{"compound": "Ta2W2MoSi10", "space_group": "Fmm2", "system": "neutral Si vacancy (next to 3 Mo, 5 Si, 1 Ta and 1 W), 45-atom cell", "method": "DFT-r2SCAN", "mean radial shift ⟨Δr⟩ of the defect's first neighbours (negative if inward) [Å]": -0.004, "largest displacement magnitude among host-lattice atoms [Å]": 0.143}